At the r2SCAN level, Gd-doped monoclinic ZrO$_2$ (P21/c) with Gd on 6.25% of cation sites and charge-compensating vacancies on 1.56% of O sites (ε$_{xx}$ = ε$_{yy}$ = -3% referred to the polar phase's (001) plane, this phase's own lowest-energy orientation, one SQS realization, Zr$_{30}$Gd$_2$O$_{63}$) (remark: not checked against measurements; the monoclinic phase is strongly distorted) shows a mean static permittivity (at fixed strain) of 19.0, a static permittivity normal to the film (at fixed strain, with its long axis along the film's normal and its twofold axis in the film's plane) of 16.5, a mean optical permittivity of 4.79, a lowest principal static permittivity (at fixed strain) of 16.2, a middle principal static permittivity (at fixed strain) of 19.7 and a highest principal static permittivity (at fixed strain) of 21.1.
According to LDA, Be-substituted rocksalt MgO (1 Be_Mg per 16-f.u. cell) ((001) film at -1% biaxial strain, space group Cm, pseudocubic axes a ≤ b, single domain at 0 K and fixed strain) (remark: the same calculation in r2SCAN+rVV10 missed its lab check; r2SCAN+rVV10 misses the rise in permittivity seen in real (Be,Mg)O films) has a mean static permittivity of 10.0, a static permittivity normal to the film of 10.8, a static permittivity along a of 9.59, a static permittivity along b of 9.59 and a static permittivity along c of 10.8.
At the r2SCAN+rVV10 with PBEsol's Born charges and ε∞ level, anatase TiO$_2$:Al,Ta (4 Al and 4 Ta at Ti sites, 8-formula-unit cell) (lowest-energy config. found, stress = 0, SG P2/c, ideal anatase axes, a ≤ b, single domain, const. strain, T = 0 K) (remark: this method missed its lab check) shows a mean static permittivity of 13.2, a static permittivity along a of 12.5, a static permittivity along b of 12.5 and a static permittivity along c of 14.5.
At the r2SCAN level, Y-doped monoclinic HfO$_2$ (P21/c) with Y on 12.5% of cation sites and charge-compensating vacancies on 3.12% of O sites (ε$_{xx}$ = ε$_{yy}$ = +2% referred to the polar phase's (111) plane, this phase's own lowest-energy orientation, one SQS realization, Hf$_{28}$Y$_4$O$_{62}$) (remark: not checked against measurements) shows a mean static permittivity (at fixed strain) of 18.3, a static permittivity normal to the film (at fixed strain, with its long axis at about 55° to the film's normal, its twofold axis at about 55° to the film's normal and the normal within its obtuse angle) of 18.8, a mean optical permittivity of 4.53, a lowest principal static permittivity (at fixed strain) of 15.7, a middle principal static permittivity (at fixed strain) of 19.0 and a highest principal static permittivity (at fixed strain) of 20.2.
At the r2SCAN level, tetragonal (P42/nmc) ZrO2 with Gd on 6.25% of the cation sites and Nb on 6.25% of the cation sites (stress-free, one quasi-random Zr28Gd2Nb2O64 cell) (remark: the same calculation in r2SCAN+rVV10 missed its lab check) shows a mean static permittivity (at fixed strain) of 48.5, a lowest principal static permittivity (at fixed strain) of 20.1, a middle principal static permittivity (at fixed strain) of 59.5 and a highest principal static permittivity (at fixed strain) of 65.9.
According to r2SCAN, ZrO$_2$ (polar orthorhombic, Pca2_1) co-doped with La on 6.25% and Al on 6.25% of cation sites, with charge-compensating vacancies on 3.12% of the O sublattice (fully relaxed Zr$_{28}$La$_2$Al$_2$O$_{62}$ supercell, one special quasi-random structure) (remark: the polar phase is strongly distorted; linear only in small fields) has a mean static permittivity (at fixed strain) of 35.1, a static permittivity along the long axis a (at fixed strain) of 22.4, a static permittivity along b (at fixed strain) of 32.2 and a static permittivity along the polar axis c (at fixed strain) of 50.8.
According to r2SCAN, Hf$_{0.5}$Zr$_{0.5}$O$_2$:Zn (Pca2₁, 3.12% cation-site substitution, 1.56% of O sites vacant for charge balance) ((001) film, ε$_{xx}$ = ε$_{yy}$ = 0%, single SQS cell (Zr$_{16}$Hf$_{15}$ZnO$_{63}$)) (remark: not checked against measurements) has a mean static permittivity (at fixed strain) of 23.7, a static permittivity normal to the film (at fixed strain) of 25.5, a mean optical permittivity of 4.83, a static permittivity along the long axis a (at fixed strain) of 20.3, a static permittivity along b (at fixed strain) of 25.3 and a static permittivity along the polar axis c (at fixed strain) of 25.5.
According to r2SCAN+rVV10, Pca2₁ HfO$_2$ with 6.25% Ce on the cation sites ((111) film, ε$_{xx}$ = ε$_{yy}$ = 0%, single SQS cell (Hf$_{30}$Ce$_2$O$_{64}$)) (remark: not checked against measurements) has a mean static permittivity (at fixed strain) of 22.2, a static permittivity normal to the film (at fixed strain) of 22.3, a mean optical permittivity of 4.88, a static permittivity along the long axis a (at fixed strain) of 19.7, a static permittivity along b (at fixed strain) of 24.0 and a static permittivity along the polar axis c (at fixed strain) of 22.9.
At the LDA level, defective monoclinic Hf$_{0.25}$Zr$_{0.75}$O$_2$ (P21/c) containing non-charge-compensated O vacancies, 3.12% of O sites (fully relaxed Zr$_{24}$Hf$_8$O$_{62}$ supercell, one special quasi-random structure) (remark: not checked against measurements) shows a mean static permittivity (at fixed strain) of 19.6, a mean optical permittivity of 6.04, a lowest principal static permittivity (at fixed strain) of 15.9, a middle principal static permittivity (at fixed strain) of 20.6 and a highest principal static permittivity (at fixed strain) of 22.4.
According to r2SCAN+rVV10, monoclinic (P21/c) HfO2 with Y on 6.25% of the cation sites, Sc on 6.25% of the cation sites and compensating vacancies on 3.12% of the O sites (stress-free, one quasi-random Hf28Y2Sc2O62 cell) has a mean static permittivity (at fixed strain) of 16.9, a lowest principal static permittivity (at fixed strain) of 14.6, a middle principal static permittivity (at fixed strain) of 17.3 and a highest principal static permittivity (at fixed strain) of 18.8.
According to r2SCAN, Pca2₁ Hf$_{0.5}$Zr$_{0.5}$O$_2$ with 6.25% Sn on the cation sites (fully relaxed Hf$_{15}$Zr$_{15}$Sn$_2$O$_{64}$ supercell, one special quasi-random structure) has a mean static permittivity (at fixed strain) of 23.7, a static permittivity along the long axis a (at fixed strain) of 20.0, a static permittivity along b (at fixed strain) of 25.5 and a static permittivity along the polar axis c (at fixed strain) of 25.6.
According to LDA, polar orthorhombic (Pca21) HfO2 with Sc on 6.25% of the cation sites and compensating vacancies on 1.56% of the O sites ((001) film at 0% biaxial strain, one quasi-random Hf30Sc2O63 cell) (remark: not checked against measurements) has a mean static permittivity (at fixed strain) of 20.9, a static permittivity normal to the film (at fixed strain) of 21.4, a mean optical permittivity of 5.12, a static permittivity along the long axis a (at fixed strain) of 18.8, a static permittivity along b (at fixed strain) of 22.7 and a static permittivity along the polar axis c (at fixed strain) of 21.4.